Within r2SCAN, the Σ11 (441)/(-2-25)[1-10] asymmetric tilt grain boundary in bcc Mo is found to have a d_min(Mo-Mo) of 2.41 Å.